Calculated properties

formula, system, method, remark, result
a-HfO2 (6.7 OH/nm²), "reaction O-H* + Ru(EtCp)2 → O-Ru(EtCp)* + EtCpH (Ru(EtCp)2 = bis(ethylcyclopentadienyl)ruthenium) at a full inhibitor layer of acetylacetone (enol) (bound by Hacac + OH* → C5H7O2* + H2O; 3.3 per nm²), 1.19 nm² supercell", r2SCAN+rVV10, "a surface atom is drawn up, over an unknown barrier; an unconfirmed saddle; one patch of a glass that a learned potential made", atoms-in-molecules (AIM) charge of the reacting O atom at the transition state -1.18 e; atoms-in-molecules (AIM) charge of the reacting H atom at the transition state 0.37 e; atoms-in-molecules (AIM) charge of the reacting Ru atom at the transition state 0.85 e; atoms-in-molecules (AIM) charge of the reacting C atom at the transition state -0.16 e
a-SiO2 (4.1 F/nm²), "etch step (*O)SiF3 + HCl(g) → *OH + SiClF3(g) (HCl breaking the last Si-O back bond; once the site has reacted with 1 HF), Si site with initial Si-F bond lengths of 1.56, 1.57 and 1.57 Å and Si-O of 1.61 Å, cleavage of the 1.61 Å bond, 1.45 nm² surface cell", r2SCAN+rVV10, "one patch of a glass that a learned potential made; one site of one small amorphous model; the surface is metastable, as it has a lower form; charges from the smooth valence density", Bader effective charge of the reacting O atom at the reaction's saddle point -1.54 e; Bader effective charge of the reacting Si atom at the reaction's saddle point 3.24 e; Bader effective charge of the reacting Cl atom at the reaction's saddle point -0.63 e; Bader effective charge of the reacting H atom at the reaction's saddle point 0.60 e
a-Al2O3 (7.2 OH/nm²), "reaction O-H* + MoCl5 → O-MoCl4* + HCl, 1.11 nm² supercell", r2SCAN+rVV10, one patch of a glass that a learned potential made; other bonds change too; the slab has a lower form, atoms-in-molecules (AIM) charge of the reacting O atom at the transition state -1.17 e; atoms-in-molecules (AIM) charge of the reacting H atom at the transition state 0.52 e; atoms-in-molecules (AIM) charge of the reacting Mo atom at the transition state 2.22 e; atoms-in-molecules (AIM) charge of the reacting Cl atom at the transition state -0.54 e
Rh(111) with 1.0 O per nm² on its terrace, "etch step *Rh + *O → RhO(g) (the Rh is an adatom, and takes O from the terrace), 0.99 nm² cell", r2SCAN+rVV10, r2SCAN+rVV10's magnetism here may be an artefact, atomic charge of the reacting O atom at the transition state from Bader analysis -0.84 e
clean W(110) surface, "reaction C4H9* + H2O → C4H10 + OH* at a full inhibitor layer of butanethiol (bound by BuSH → C4H9* + S* + ½ H2; 2.7 per nm²), 1.48 nm² supercell", r2SCAN+rVV10, -, atoms-in-molecules (AIM) charge of the reacting O atom at the transition state -1.26 e; atoms-in-molecules (AIM) charge of the reacting H atom at the transition state 0.63 e
O-terminated TiN(111) with 1 ML O on the sites of the next N layer and H on 1/3 of the O atoms, "reaction OH* + H2 → H* + H2O, 0.93 nm² supercell", r2SCAN+rVV10, -, atoms-in-molecules (AIM) charge of the reacting O atom at the transition state -1.25 e
a-TiO2 (4.1 OH/nm²), "reaction [C2H3O2]* + Ru(tmm)(CO)3 → [C2H3O2]Ru(tmm)(CO)2* + CO (Ru(tmm)(CO)3 = tricarbonyl(trimethylenemethane)ruthenium) at a full inhibitor layer of acetic acid (bound by AcOH + OH* → C2H3O2* + H2O; 4.1 per nm²), less one molecule per cell,, 1.46 nm² supercell", r2SCAN+rVV10, an unconfirmed saddle; one patch of a glass that a learned potential made, atoms-in-molecules (AIM) charge of the reacting O atom at the transition state -1.24 e; atoms-in-molecules (AIM) charge of the reacting Ru atom at the transition state 0.89 e; atoms-in-molecules (AIM) charge of the reacting C atom at the transition state 1.15 e
a-InGaZnO4 with 6.9 OH/nm², "reaction O-H* + O-AlEt2* → (O)2AlEt* + C2H6 (later ligand exchange; following O-H* + AlEt3 → O-AlEt2* + C2H6; the grafted Al is bonded to one O and one OH of the surface), 1.16 nm² surface cell", r2SCAN+rVV10, one patch of a glass that a learned potential made; other bonds change too; the saddle covers only part of the step, Bader partial charge of the reacting oxygen atom at the transition state -1.24 e; Bader partial charge of the reacting hydrogen atom at the transition state 0.41 e; Bader partial charge of the reacting aluminum atom at the transition state 2.48 e; Bader partial charge of the reacting carbon atom at the transition state -0.59 e
a-Ta2O5 (4.7 OH/nm²), "reaction O-H* + HfCl4 → O-HfCl3* + HCl at a full inhibitor layer of butanethiol (bound by BuSH + OH* → C4H9S* + H2O; 3.1 per nm²), 1.27 nm² supercell", r2SCAN+rVV10, an unconfirmed saddle; one patch of a glass that a learned potential made; the slab has a lower form, atoms-in-molecules (AIM) charge of the reacting O atom at the transition state -1.24 e; atoms-in-molecules (AIM) charge of the reacting H atom at the transition state 0.45 e; atoms-in-molecules (AIM) charge of the reacting Hf atom at the transition state 2.49 e; atoms-in-molecules (AIM) charge of the reacting Cl atom at the transition state -0.49 e
amorphous Si3N4 with 4.3×10¹⁴ cm⁻² NH2 and 4.3×10¹⁴ cm⁻² NH, "reaction [C5HF6O2]* + Mo(CO)6 → [C5HF6O2]Mo(CO)5* + CO at a full inhibitor layer of hexafluoroacetylacetone (enol) (bound by Hhfac + NH2* → C5HO2F6* + NH3; 1.7 per nm²), 1.16 nm² supercell", r2SCAN+rVV10, one patch of a glass that a learned potential made; the slab has a lower form, atoms-in-molecules (AIM) charge of the reacting O atom at the transition state -1.15 e; atoms-in-molecules (AIM) charge of the reacting Mo atom at the transition state 1.45 e; atoms-in-molecules (AIM) charge of the reacting C atom at the transition state 1.13 e
GaAs(110) with full OH coverage of the surface Ga sites and full H coverage of the surface As sites (one per site), "reaction O-H* + SiMe3(NMe2) → O-SiMe3* + HNMe2 (first ligand exchange), 1.35 nm² surface cell", r2SCAN+rVV10, -, Bader partial charge of the reacting oxygen atom at the transition state -1.28 e; Bader partial charge of the reacting hydrogen atom at the transition state 0.52 e; Bader partial charge of the reacting silicon atom at the transition state 2.97 e; Bader partial charge of the reacting nitrogen atom at the transition state -1.38 e